[PBE+D3(BJ)] As4OSe4Te in Cm: volume = 22.8 Å^3/atom